Calculated properties

Task: estimate the HSE06 result for the point defect N_i in t-Te (remark: an unsure finite-size correction; a lower state may be missing; this method missed its lab check on levels).
Answer: zero phonon line (electron capture at charge 0) 0.45 eV

Q: What does r2SCAN with HSE06 band edges give for the point defect Cu_i in B-Ta2O5 (C2/c) (remark: a lower state may be missing)?
A: The zero phonon line (hole capture at charge +1) is 2.40 eV, the relaxation energy (hole capture at charge +1) is 1.09 eV, the mean phonon energy (hole capture at charge +1) is 42 meV, the lower bound on the Huang Rhys factor (hole capture at charge +1) is 25.7, the classical barrier to nonradiative capture (hole capture at charge +1) is 0.39 eV and the emission width at 300 K (hole capture at charge +1) is 0.62 eV.

Task: estimate the r2SCAN with HSE06 band edges + a polaron self-interaction correction result for the point defect Y_Hf in m-HfO2 (remark: a charge may not be stable; this method missed its lab check on levels).
Answer: zero phonon line (electron capture at charge 0) 4.93 eV, relaxation energy (electron capture at charge 0) 1.05 eV, mean phonon energy (electron capture at charge 0) 49 meV, lower bound on the Huang Rhys factor (electron capture at charge 0) 21.2, classical barrier to nonradiative capture (electron capture at charge 0) 3.61 eV and emission width at 300 K (electron capture at charge 0) 0.62 eV

Q: What does HSE06 give for the point defect K_Ga in GaInZnO4 (R3m) (remark: may be too deep)?
A: The zero phonon line (electron capture at charge -1) is 1.53 eV, the relaxation energy (electron capture at charge -1) is 1.14 eV, the mean phonon energy (electron capture at charge -1) is 42 meV, the lower bound on the Huang Rhys factor (electron capture at charge -1) is 27.4 and the classical barrier to nonradiative capture (electron capture at charge -1) is 0.03 eV.

Task: estimate the r2SCAN with HSE06 band edges result for the point defect P_N in Al7InN8 (Cm) (ordered-alloy cell, site 2a, Al coordination number 4, mean interatomic distance to these Al atoms 1.94 Å).
Answer: zero phonon line (electron capture at charge +1) 3.54 eV, relaxation energy (electron capture at charge +1) 0.79 eV, mean phonon energy (electron capture at charge +1) 61 meV, lower bound on the Huang Rhys factor (electron capture at charge +1) 13.0, classical barrier to nonradiative capture (electron capture at charge +1) 2.38 eV and emission width at 300 K (electron capture at charge +1) 0.57 eV

Q: What does r2SCAN with HSE06 band edges give for the point defect Ni_Ti in anatase TiO2 (remark: this method missed its lab check on levels)?
A: The zero phonon line (hole capture at charge -2) is 1.93 eV, the relaxation energy (hole capture at charge -2) is 0.86 eV, the mean phonon energy (hole capture at charge -2) is 69 meV, the lower bound on the Huang Rhys factor (hole capture at charge -2) is 12.5, the classical barrier to nonradiative capture (hole capture at charge -2) is 0.33 eV and the emission width at 300 K (hole capture at charge -2) is 0.62 eV.

Task: estimate the DD-RSH-CAM result for the point defect Sr_Si in 4H-SiC (at the 2a Wyckoff position with 4 C nearest neighbours, average distance 1.88 Å).
Answer: zero phonon line (hole capture at charge -2) 1.95 eV, relaxation energy (hole capture at charge -2) 0.43 eV, mean phonon energy (hole capture at charge -2) 66 meV, lower bound on the Huang Rhys factor (hole capture at charge -2) 6.6, classical barrier to nonradiative capture (hole capture at charge -2) 1.33 eV and emission peak if radiative (hole capture at charge -2) 1.52 eV

Q: What does DD-RSH-CAM give for the point defect Fe_Al in Al3YN4 (Cm) (ordered-alloy cell, site 2a, N coordination number 4, mean interatomic distance to these N atoms 1.96 Å) (remark: this method missed its lab check on levels)?
A: The zero phonon line (hole capture at charge -1) is 2.96 eV, the relaxation energy (hole capture at charge -1) is 0.88 eV, the mean phonon energy (hole capture at charge -1) is 68 meV, the lower bound on the Huang Rhys factor (hole capture at charge -1) is 12.9, the classical barrier to nonradiative capture (hole capture at charge -1) is 1.22 eV and the emission peak if radiative (hole capture at charge -1) is 2.08 eV.

Q: What does r2SCAN with HSE06 band edges + a polaron self-interaction correction give for B on Si's site in alpha-Si3N4 (P31c) (on the 6c site with 4 N neighbours at a mean 1.73 Å) (remark: this method missed its lab check on levels)?
A: The zero phonon line (electron capture at charge 0) is 4.86 eV, the relaxation energy (electron capture at charge 0) is 0.77 eV, the mean phonon energy (electron capture at charge 0) is 94 meV, the lower bound on the Huang Rhys factor (electron capture at charge 0) is 8.1, the classical barrier to nonradiative capture (electron capture at charge 0) is 5.45 eV and the emission width at 300 K (electron capture at charge 0) is 0.65 eV.

Q: What does r2SCAN with HSE06 band edges + a polaron self-interaction correction give for the point defect Y_Si in Si2ON2 (Cmc2_1) (remark: this method missed its lab check on levels)?
A: The zero phonon line (electron capture at charge 0) is 4.98 eV, the relaxation energy (electron capture at charge 0) is 1.26 eV, the mean phonon energy (electron capture at charge 0) is 77 meV, the classical barrier to nonradiative capture (electron capture at charge 0) is 2.75 eV and the emission width at 300 K (electron capture at charge 0) is 0.77 eV.

Task: estimate the HSE06 result for the point defect H_i in zinc-blende BP (remark: not checked against measurements).
Answer: zero phonon line (hole capture at charge 0) 0.96 eV, relaxation energy (hole capture at charge 0) 0.27 eV, mean phonon energy (hole capture at charge 0) 129 meV, classical barrier to nonradiative capture (hole capture at charge 0) 0.45 eV, emission peak if radiative (hole capture at charge 0) 0.70 eV and emission width at 300 K (hole capture at charge 0) 0.44 eV

Q: What does r2SCAN with HSE06 band edges give for the point defect W_Zn in ZnSe?
A: The zero phonon line (hole capture at charge +1) is 1.26 eV, the relaxation energy (hole capture at charge +1) is 0.43 eV, the mean phonon energy (hole capture at charge +1) is 22 meV, the lower bound on the Huang Rhys factor (hole capture at charge +1) is 19.8, the classical barrier to nonradiative capture (hole capture at charge +1) is 0.40 eV and the emission width at 300 K (hole capture at charge +1) is 0.36 eV.

Task: estimate the DD-RSH-CAM result for W on Hf's site in HfZrO4 (P21) (an ordered alloy).
Answer: zero phonon line (hole capture at charge +1) 3.61 eV, relaxation energy (hole capture at charge +1) 1.07 eV, mean phonon energy (hole capture at charge +1) 77 meV, lower bound on the Huang Rhys factor (hole capture at charge +1) 14.0, classical barrier to nonradiative capture (hole capture at charge +1) 1.50 eV and emission peak if radiative (hole capture at charge +1) 2.54 eV

Q: What does HSE06 give for the point defect N_i in beta-Ga2O3 (remark: a lower state may be missing; this method missed its lab check on levels)?
A: The zero phonon line (hole capture at charge 0) is 2.16 eV, the relaxation energy (hole capture at charge 0) is 1.43 eV, the mean phonon energy (hole capture at charge 0) is 91 meV, the lower bound on the Huang Rhys factor (hole capture at charge 0) is 15.7 and the classical barrier to nonradiative capture (hole capture at charge 0) is 0.09 eV.

Q: What does DD-RSH-CAM give for the point defect Cu_i in FeSi-type RuSi (remark: an unsure finite-size correction; a lower state may be missing; this method missed its lab check on levels)?
A: The zero phonon line (hole capture at charge 0) is 0.25 eV, the relaxation energy (hole capture at charge 0) is 0.06 eV, the emission peak if radiative (hole capture at charge 0) is 0.19 eV and the emission width at 300 K (hole capture at charge 0) is 0.14 eV.

Task: estimate the r2SCAN+rVV10 with HSE06 band edges result for a vanadium atom occupying a cadmium lattice site in CdTe (remark: this method missed its lab check on levels).
Answer: zero phonon line (hole capture at charge 0) 0.88 eV, relaxation energy (hole capture at charge 0) 0.25 eV, mean phonon energy (hole capture at charge 0) 15 meV, lower bound on the Huang Rhys factor (hole capture at charge 0) 16.8, classical barrier to nonradiative capture (hole capture at charge 0) 0.39 eV and emission width at 300 K (hole capture at charge 0) 0.27 eV

Q: What does r2SCAN+rVV10 with HSE06 band edges give for the point defect Zn_W in 2H-WSe2?
A: The zero phonon line (hole capture at charge -2) is 1.11 eV, the relaxation energy (hole capture at charge -2) is 0.04 eV and the emission width at 300 K (hole capture at charge -2) is 0.11 eV.

Q: What does DD-RSH-CAM give for the point defect W_i in cubic BAs (remark: a lower state may be missing; this method missed its lab check on levels)?
A: The zero phonon line (electron capture at charge +1) is 1.14 eV, the relaxation energy (electron capture at charge +1) is 0.12 eV, the mean phonon energy (electron capture at charge +1) is 39 meV, the lower bound on the Huang Rhys factor (electron capture at charge +1) is 2.9, the classical barrier to nonradiative capture (electron capture at charge +1) is 2.29 eV and the emission peak if radiative (electron capture at charge +1) is 1.03 eV.

Q: What does HSE06 give for the point defect Rh_Al in α-Al2O3 (R-3c)?
A: The zero phonon line (hole capture at charge -1) is 5.34 eV, the relaxation energy (hole capture at charge -1) is 1.52 eV, the mean phonon energy (hole capture at charge -1) is 79 meV, the lower bound on the Huang Rhys factor (hole capture at charge -1) is 19.2, the classical barrier to nonradiative capture (hole capture at charge -1) is 2.42 eV and the emission peak if radiative (hole capture at charge -1) is 3.83 eV.

Q: What does HSE06 give for the point defect W_i in monoclinic ZrO2 (remark: a lower state may be missing; a charge may not be stable; this method missed its lab check on levels)?
A: The zero phonon line (electron capture at charge +4) is 2.90 eV, the relaxation energy (electron capture at charge +4) is 1.33 eV, the mean phonon energy (electron capture at charge +4) is 64 meV, the classical barrier to nonradiative capture (electron capture at charge +4) is 0.46 eV, the emission peak if radiative (electron capture at charge +4) is 1.57 eV and the emission width at 300 K (electron capture at charge +4) is 0.75 eV.

Task: estimate the r2SCAN+rVV10 with HSE06 band edges result for the point defect Na_Mo in 3R-MoS2 (R3m).
Answer: zero phonon line (hole capture at charge -2) 0.86 eV, relaxation energy (hole capture at charge -2) 0.04 eV and emission width at 300 K (hole capture at charge -2) 0.11 eV

Task: estimate the HSE06 result for the point defect Ir_Ga in GaAs.
Answer: zero phonon line (electron capture at charge +1) 0.88 eV

Task: estimate the HSE06 result for the point defect Ni_Ta in anosovite-type Ta3N5 (8f position, CN = 6 (N), average neighbour distance 2.09 Å) (remark: this method missed its lab check on levels).
Answer: zero phonon line (electron capture at charge -2) 1.24 eV, relaxation energy (electron capture at charge -2) 0.84 eV, mean phonon energy (electron capture at charge -2) 68 meV, lower bound on the Huang Rhys factor (electron capture at charge -2) 12.2 and classical barrier to nonradiative capture (electron capture at charge -2) 0.05 eV

Task: estimate the DD-RSH-CAM result for the point defect As_i in ferroelectric NbLiO3 (remark: a lower state may be missing; the guest may have taken a host atom's site; this method missed its lab check on levels).
Answer: zero phonon line (hole capture at charge +2) 4.99 eV, relaxation energy (hole capture at charge +2) 0.78 eV, mean phonon energy (hole capture at charge +2) 100 meV, lower bound on the Huang Rhys factor (hole capture at charge +2) 7.8, classical barrier to nonradiative capture (hole capture at charge +2) 5.67 eV and emission peak if radiative (hole capture at charge +2) 4.21 eV